{"formula": "Ni2AuCuIn8", "sg": "P422", "case": "+1.5% shear strain between [001] and [110]", "xc": "DFT-HSE06", "density of states within about 0.4 eV of the Fermi level [states/eV per atom]": 0.355, "energy relative to the unstrained cell [meV/atom]": 0.136, "shear stress [GPa]": 0.179}
{"formula": "brownmillerite Sr2In2O5", "case": "+0.8% biaxial strain in the (100) plane", "xc": "DFT-r2SCAN", "electron effective mass [m_e]": 0.32}
{"formula": "MgZrPd2", "sg": "I4mm", "xc": "MACE-MPA-0 (machine-learned potential)", "transverse speed of sound in a polycrystal [km/s]": 1.839, "elastic Debye temperature [K]": 236.5}
{"formula": "Mg3Ni2PdGa3", "sg": "P-6", "case": "+1% uniaxial strain along [11-20]", "xc": "PET-OMat-S (machine-learned potential)", "volume [Å³/atom]": 15.6}
{"formula": "LiO2Cl", "sg": "P4_2/ncm", "xc": "rev-vdW-DF2", "shear modulus (Hill average) [GPa]": 7.71, "Young's modulus (Hill average) [GPa]": 20.68, "elastic constant C11 [GPa]": 32.67, "elastic constant C12 [GPa]": 20.88, "elastic constant C13 [GPa]": 16.86}
{"formula": "Co4Ni5Pt", "sg": "Amm2", "case": "+5.4% shear strain between [100] and [001]", "xc": "DFT-HSE06", "remark": "doubtful: the cells may be in different spin or electronic states, so their differences needn't come from the stated change", "density of states within about 0.2 eV of the Fermi level [states/eV per atom]": 0.195, "spin polarisation near the Fermi level [%]": 3.63, "largest spin moment on one atom [μB]": 2.278}
{"formula": "strontium chromate (SrCrO4)", "sg": "Pnma", "xc": "DFT-r2SCAN", "density [g/cm³]": 4.006, "mean distance to the nearest neighbour [Å]": 1.791, "lattice constant a [Å]": 8.574, "lattice constant b [Å]": 5.547, "lattice constant c [Å]": 7.099, "mean distance from the Sr site to its 12 nearest neighbours [Å]": 2.882, "experiment": "SrCrO4 (P21/c): density = 3.75 g/cm³ (powder)"}
{"formula": "Co8P8Te5Se3", "sg": "P1", "case": "-3% biaxial strain in the (001) plane, other dimensions held", "xc": "GLLB-SC", "calculated band gap [eV]": 0.54}